With DFT-PBE, we obtain for a nanosheet of Si6As5P an enthalpy of mixing from the two-dimensional end members SiP and SiAs of the same structure type of 2.552 meV per atom.
Calculations on a nanosheet of Si3As2P with PET-OMAD-S (machine-learned potential) yield an enthalpy of mixing from the two-dimensional end members SiP and SiAs of the same structure type of 5.217 meV per atom.